Rb2Tl4O7 [P-31m] by DFT-r2SCAN => rubidium 4p occupation number per atom 5.9, mean energy of the filled rubidium 4p states measured from the valence band edge -9.81 eV, thallium 6s occupation number per atom 0.8, mean energy of the filled thallium 6s states measured from the valence band edge -4.94 eV, thallium 6p occupation number per atom 0.8, mean energy of the filled thallium 6p states measured from the valence band edge -2.54 eV